DFT results

formula & space group & functional & result \\
\hline
NaTl$_{2}$In$_{3}$Cl$_{6}$ & C2/m & r2SCAN+rVV10 & NN Na–Cl separation 2.70 Å; NN In–Cl separation 2.91 Å; NN Tl–Cl separation 2.99 Å \\
trimanganese silicide & I4/mmm & DFT (r2SCAN) & nearest-neighbour spacing d(Mn–Mn) 2.55 Å; NN Mn–Si separation 2.55 Å \\
Cs$_{2}$Rb$_{3}$PuO$_{6}$ & C2/m & r2SCAN+U & NN Pu–O separation 2.02 Å; NN Rb–O separation 2.77 Å; NN Cs–O separation 3.00 Å \\
Ca$_{2}$ZnSb$_{2}$ & Ibam & r2SCAN+rVV10 & NN Zn–Sb separation 2.71 Å; NN Ca–Zn separation 3.09 Å \\
Pr$_{2}$NiO$_{4}$ & Cmce & r2SCAN+U & NN Ni–O separation 1.96 Å; NN Pr–O separation 2.33 Å \\
YPd5Sn & P4/mmm & DFT (r2SCAN) & NN Pd–Sn separation 2.65 Å; NN Y–Pd separation 2.90 Å \\
La$_{2}$CuZn$_{3}$Al$_{4}$ & P$\bar{4}$m2 & DFT (r2SCAN) & NN Cu–Al separation 2.51 Å; NN Zn–Al separation 2.51 Å; NN La–Zn separation 3.29 Å \\
LaAuCd & P$\bar{6}$2m & DFT (r2SCAN) & NN Au–Cd separation 2.87 Å; NN La–Au separation 3.17 Å \\
CaMg$_{2}$In$_{2}$ & I4/mmm & DFT (r2SCAN) & nearest-neighbour spacing d(In–In) 2.78 Å; NN Mg–In separation 2.92 Å; NN Ca–In separation 3.49 Å \\
Ca4Zn & I4/mmm & DFT (r2SCAN) & NN Ca–Zn separation 3.19 Å; nearest-neighbour spacing d(Ca–Ca) 3.50 Å \\
niobium oxynitride & P1 & DFT (r2SCAN) & NN Nb–N separation 1.91 Å; NN Nb–O separation 1.94 Å \\
CoVS3 & P21/m & r2SCAN+rVV10 & NN Co–S separation 2.21 Å; NN V–S separation 2.33 Å \\
InSnSe$_{2}$ & R$\bar{3}$m & r2SCAN+rVV10 & NN In–Se separation 2.94 Å; NN Sn–Se separation 2.97 Å \\
Pm$_{5}$Re$_{2}$O$_{12}$ & C2/m & DFT (r2SCAN) & NN Re–O separation 1.95 Å; NN Pm–O separation 2.32 Å \\
LaMgIr$_{2}$Ge$_{2}$ & P$\bar{3}$m1 & DFT (r2SCAN) & NN Ir–Ge separation 2.50 Å; NN Mg–Ir separation 2.84 Å; NN La–Ge separation 3.30 Å \\
CsTlAgBr$_{6}$ & C2 & r2SCAN+rVV10 & NN Ag–Br separation 2.59 Å; NN Tl–Br separation 2.66 Å; NN Cs–Br separation 3.52 Å \\